Simulation summary

Compound & Symmetry & Method & States at the Fermi level [per eV per atom] \\
\hline
Ca2MgZn4Ga3 & P-4m2, tetragonal & r²SCAN & 0.38 \\
Cs4Th3PuS8 & R-3m, rhombohedral & r2SCAN+rVV10 & 0.44 \\
rock-salt LuS & Fm-3m, cubic & r²SCAN & 0.41 \\
Sc2Mn3 & Cmce, orthorhombic & r²SCAN & 0.95 \\
Mn3CoAsP3 & Pm, monoclinic & r²SCAN & 0.25 \\
Ca3Ga5Al6 & Pmmn, orthorhombic & r²SCAN & 0.26 \\
Sr2PtSn6 & P-3m1, trigonal & r²SCAN & 0.41 \\
ScRh6P4 & P-6, hexagonal & r²SCAN & 0.39 \\